First-principles data

compound	space group	theory	remark	result
C15 EuPt₂	-	r2SCAN	-	upper limit of the phonon spectrum 206 cm-1; phonon band centre 104 cm-1; Debye temperature from the mean lattice vibrational frequency 200 K; width of the widest forbidden frequency range between phonon bands 9 cm-1; E_ZPE 19.4 meV/atom; specific heat at constant volume at 298 K 0.135 kJ/(kg K)
B1 Nb1 O4	I4₁/amd	r2SCAN	-	upper limit of the phonon spectrum 1145 cm-1; highest zone-center longitudinal optical phonon frequency 1143 cm-1; phonon band centre 543 cm-1; Debye temperature from the mean lattice vibrational frequency 1042 K; width of the widest forbidden frequency range between phonon bands 31 cm-1; E_ZPE 101.0 meV/atom
Be1 Cs1 O4 P1	Pnma	r2SCAN	has imaginary modes	upper limit of the phonon spectrum 1241 cm-1; highest zone-center longitudinal optical phonon frequency 1241 cm-1
C₁₈H₂₀CoN₄O₆	P1̄	r²SCAN+rVV10	-	upper limit of the phonon spectrum 3544 cm-1; highest zone-center longitudinal optical phonon frequency 3544 cm-1; phonon band centre 1127 cm-1; Debye temperature from the mean lattice vibrational frequency 2161 K; width of the widest forbidden frequency range between phonon bands 1308 cm-1; E_ZPE 209.5 meV/atom